DFT results

Q: What does r2SCAN+rVV10 give for CuSc2O3(TeO3) in P-1?
A: The volumetric mass density is 4.79 g/cm3, the decomposition energy (negative if stable) is 110 meV atom⁻¹ and the crystal binding energy relative to isolated atoms is 5.59 eV per atom.

Task: estimate the r²SCAN result for Mo₃Al₄B₂ in P1̄, No. 2.
Answer: atomic volume 13 Å³/atom

Task: estimate the r²SCAN result for Ca2WAl in P-1.
Answer: net magnetic moment μ 0.0 μB/atom

Task: estimate the GGA-PBEsol result for Pd₃Pb in Pm3̄m, No. 221.
Answer: bulk modulus K 160 GPa